Sn₂Zn₂AsP₃ [C2, monoclinic] / r²SCAN / electrons per atom (filled shells, Zn 3d): 10 / band centre from the valence band top (filled shells, Zn 3d): -6.92 eV / electrons per atom (filled shells, Sn 5s): 1.3 / band centre from the valence band top (filled shells, Sn 5s): -8.33 eV / electrons per atom (filled shells, Sn 5p): 2.2 / electrons per atom (filled shells, As 4s): 1.7